Simulation summary

## Si: the Si(001) surface with 3 O and 2 Si added, structure 193c7c
PBEsol results
ΔE vs. initial structure: 0.30 eV

## HfO2: polar orthorhombic HfO2 with 1 La, 1 O and 1 Ta added, and 2 Hf removed, in charge state −2, structure 8b4c83
PBEsol results
ΔE vs. initial structure: 0.02 eV